Simulation summary

| crystal | space group | system | method | result |
|---|---|---|---|---|
| HfTiPt$_{2}$S$_{8}$ | C2/m, monoclinic | same cell size and shape as HfTiSn$_{2}$S$_{8}$ | HSE06 | calculated band gap 1.18 eV |
| CoPt$_{2}$Ni | Cmmm, orthorhombic | - | PET-OMat-S (machine-learned potential) | K$_{0}$ 181 GPa |
| In$_{7}$PAs$_{5}$Sb | R3m, rhombohedral | - | LDA | mean atomic volume 28.1 Å3/atom |
| WGe$_{2}$ | I4/mmm, tetragonal | -0.75% uniaxial deformation along [001] | r²SCAN | average DOS within approximately ±0.2 eV of the Fermi level 0.199 states/eV per atom; average v$_{F}$ 4.737 10⁵ m/s |
| MgY$_{2}$NiLi | Cmmm, orthorhombic | - | PET-OMat-S (machine-learned potential) | lowest optical phonon frequency at Γ (imaginary shown as negative) 58.26 cm-1 |
| PbSnSbCl | R3m, rhombohedral | -1% equibiaxial strain in (0001) | PBEsol | lowest optical phonon frequency at Γ (imaginary shown as negative) 60.00 cm-1 |
| AuCu6 | R-3m | - | GFN1-xTB (tight binding) | mean atomic volume 14.9 Å3/atom |
| In2Ga2P3Sb | Pm | - | PET-MAD-S 1.6 (machine-learned potential) | enthalpy of formation -0.29 eV atom⁻¹ |
| ordered W$_{0.75}$Mo$_{0.25}$Se$_{2}$ | Pmm2, orthorhombic | - | PBE+D3(BJ) | m$_{h}$* (harmonic average over directions) 0.860 m_0 |
| Cd$_{3}$HgSe$_{2}$Te$_{2}$ | Pmm2, orthorhombic | (001) biaxial strain, ε$_{∥}$ = -3%, ε$_{⊥}$ = 0 | MACE-MPA-0 (machine-learned potential) | strain energy 15.88 meV per atom; avg. in-plane stress (+ = tension) -2.693 GPa |
| ordered Ge$_{0.625}$Sn$_{0.375}$ | P3m1, trigonal | - | PBE | mean atomic volume 28.4 Å3/atom |
| MoNiB | Pnma, orthorhombic | - | PBE | enthalpy of formation -0.40 eV atom⁻¹ |
| Rh$_{3}$PtNi$_{2}$Al$_{6}$ | P4mm, tetragonal | - | PBEsol | mean atomic volume 13.0 Å3/atom |
| Li$_{2}$AsCl | P$\bar{6}$m2, hexagonal | - | PBEsol | lattice parameter a 3.799 Å; unit-cell parameter c 11.67 Å; ρ 2.828 g cm⁻³; mean nearest-neighbour distance 2.524 Å; minimum first-shell coordination distance d$_{min}$ of As 2.282 Å; maximum distance from As to its first-shell neighbors 2.757 Å |
| ZrTaCSi | R3m, rhombohedral | at 3 GPa | PET-MAD-S 1.6 (machine-learned potential) | mean atomic volume 14.7 Å3/atom |
| Mn$_{3}$TeO$_{6}$ | R$\bar{3}$, rhombohedral | - | r²SCAN | max. atomic spin moment m$_{s}$ 4.530 μB |